DFT results

B2 RuGa in Pm-3m, +0.75% biaxial strain in the (001) plane | optB88-vdW | softest optical mode frequency at q = 0 (negative if unstable): 205.4 cm-1
C$_{10}$H$_4$Br$_4$N$_2$ in Cc, at a pressure of 2 GPa | r²SCAN+D3(BJ) | softest optical mode frequency at q = 0 (negative if unstable): 41.34 cm-1
RuPdSi$_2$ in P4mm | MACE-MPA-0 (machine-learned potential) | softest optical mode frequency at q = 0 (negative if unstable): 118.4 cm-1
CoRuSi$_4$ in R-3m | PET-OMat-S (machine-learned potential) | softest optical mode frequency at q = 0 (negative if unstable): 71.91 cm-1
Mo$_5$Ta$_2$ in I4/mmm | SevenNet-l3i5 (machine-learned potential) | softest optical mode frequency at q = 0 (negative if unstable): 59.77 cm-1
half-Heusler CuMgSb in F-43m, ε$_{biax}$ = +3% in the (001) plane, all other strains zero | LDA | softest optical mode frequency at q = 0 (negative if unstable): 153.6 cm-1
ordered Ge$_{0.75}$Si$_{0.25}$ in P2$_1$/m, (001) in-plane biaxial strain of -2% | GFN1-xTB (tight binding) | softest optical mode frequency at q = 0 (negative if unstable): 43.81 cm-1
CuPdCo$_4$ in P-6 | EAM (force field) | softest optical mode frequency at q = 0 (negative if unstable): 120.0 cm-1
CrCa$_6$SO$_7$ in F-43m | CHGNet 0.3.0 (machine-learned potential) | softest optical mode frequency at q = 0 (negative if unstable): 10.26 cm-1
HfZrGe2O8 in Pm | SevenNet-l3i5 (machine-learned potential) | softest optical mode frequency at q = 0 (negative if unstable): 68.49 cm-1
Rb2LiNF6 in Fm-3m | PBEsol | softest optical mode frequency at q = 0 (negative if unstable): -300.2 cm-1 | mean high-frequency relative permittivity: 3.026 | long-wavelength refractive index n$_∞$ averaged over polarisation directions: 1.740 | double refraction (n$_e$ − n$_o$): 0.000
InNi$_3$Sc$_4$ in R-3m | PET-OMat-S (machine-learned potential) | softest optical mode frequency at q = 0 (negative if unstable): 37.24 cm-1